DFT results

PET-OMAD-S (machine-learned potential) run on Ga6Te3Se2S, two-dimensional structure finished: max. Γ phonon freq. (computed cell) = 293.5 cm-1
PBEsol run on altaite (lead(II) telluride) finished: max. Γ phonon freq. (computed cell) = 80.61 cm-1
PBE run on rock-salt barium sulphide (Fm-3m, #225) finished: max. Γ phonon freq. (computed cell) = 172.6 cm-1
PBEsol run on tetragonal AlBN2 (P-4m2, #115) finished: max. Γ phonon freq. (computed cell) = 939.6 cm-1
MACE-MPA-0 (machine-learned potential) run on tetragonal SrCaBa2Zr4O12 (I4/mmm, #139) finished: max. Γ phonon freq. (computed cell) = 790.3 cm-1
LDA run on Ca6Ge2SO (Fm-3m) finished: max. Γ phonon freq. (computed cell) = 395.0 cm-1
PBE run on cubic carbon (Fd-3m, #227) finished: max. Γ phonon freq. (computed cell) = 1291 cm-1
PBEsol run on Zn2TiSnO6 (R3) finished: max. Γ phonon freq. (computed cell) = 712.1 cm-1, energy of mixing ΔE_mix (reference states: ZnTiO3 and ZnSnO3, both in space group R3c) = 13.51 meV per atom